4H-SiC(112̄0) with an adlayer of H, reaction Al(CH3)3(g) + H* → Al(CH3)2* + CH4(g) (exchange with a surface group; the two bonds swap partners) at a surface Si atom, computational cell spanning 1.07 nm^2
functional: r²SCAN+rVV10
zero-point correction to the barrier height measured from the adsorbed reactants: -0.01 eV
ZPE correction to the TS energy (relative to separated reactants): 0.01 eV
zero-point correction to the adsorption energy of the unreacted molecule: 0.03 eV
ZPE correction to the reaction energy from separated reactants to separated products: 0.06 eV

Ge(111):H (1 H per top Ge), etch step (*Ge)3GeH + NF2(g) → (*Ge)3Ge• + NHF2(g) (NF2• taking H), lateral cell size: 1.25 nm²
functional: r²SCAN+rVV10
ΔZPE‡ (relative to the adsorbed state): -0.05 eV
zero-point energy correction to the TS energy with respect to the isolated reactants: -0.04 eV
ΔZPE for reactant adsorption: 0.02 eV
ZPE correction to the reaction energy (separated reactants → separated products): 0.16 eV